crystal	space group	system	theory	remark	result
tetragonal Mn₂Co₂SbAs	#115	2/2 superlattice	PET-OMat-S (machine-learned potential)	-	E_form -0.15 eV atom⁻¹
tetragonal Hf₂ZrTiO₈	#115	1/1 superlattice	GLLB-SC	-	electron effective mass 1.86 m_0
ZrIr2	Fd-3m	-	DFT-r2SCAN	doubtful: it includes the strain energy of another functional's geometry	E_form -0.75 eV atom⁻¹
GaS	-	two-dimensional (2D) nanosheet, bilayer, 180° twist, S above a hollow site	PBE+D3	-	ionization potential 5.98 eV
Ga₂SeS	-	two-dimensional (2D) nanosheet, bilayer, one layer rotated by 180°, S directly above Se	rSCAN	doubtful	electron affinity (EA) 3.64 eV
Cd4S2TeSe	I-42m	-	DFT-PBE	-	hole effective mass mh* harmonically averaged over directions 0.174 m_0
BP	-	sheet, two layers, parallel, B over B	DFT (LDA)	-	electron affinity (EA) 4.80 eV
MoTe2	-	sheet, two layers, parallel, Te over Te	r2SCAN+rVV10	-	ionization potential 4.99 eV
VTe₂	-	two-dimensional (2D) nanosheet, two stacked monolayers, same orientation, tellurium above deeper-lying tellurium	PBE+D3(BJ)	-	net spin moment 0.21 Bohr magnetons per atom
trigonal Ru₄CuNi	#164	1/1 superlattice	PET-OMat-S (machine-learned potential)	-	average volume per atom 13.2 Å3/atom
TaS₂	-	two-dimensional (2D) nanosheet, 2L, θ = 180°, S atop S	PBE+D3(BJ)	-	WF 5.92 eV
tetragonal NbRu₂Al	#123	-	DFT-PBE	-	lattice parameter a 3.114 Å; c lattice constant 6.109 Å; theoretical density 9.029 g/cm³; average nearest-neighbor distance 2.670 Å; mean nearest-neighbour (NN) distance of niobium for a coordination number of 8 2.699 Å
tetragonal LaNi₂Ge₂	#139	-	PET-OMat-S (machine-learned potential)	-	E_form -0.69 eV atom⁻¹
rhombohedral VTaC₂	#166	-	AM05	doubtful: it includes the strain energy of another functional's geometry	E_form -0.54 eV atom⁻¹
orthorhombic PdPtCd₄Zn₂	#25	1/1 superlattice	DFT-r2SCAN	-	average volume per atom 17.3 Å3/atom
InGaSe₂	-	two-dimensional (2D) nanosheet, bilayer, one layer rotated by 180°, Se directly above Ga	PBE+D3(BJ)	-	binding energy per unit area between the two layers 0.298 J/m2